Formula & Symmetry & System & Method & Remark & Photon energy at which the absorption coefficient reaches 1 μm⁻¹ [eV] \\
\hline
AuRhS2 & R-3m & gap: HSE06, wavelength: 589, thickness: 500 & r2SCAN+rVV10 with independent particles and HSE06's gap, where absorption reaches 1 per μm & by direct transitions alone, 0.73 eV above the indirect gap & 2.32 \\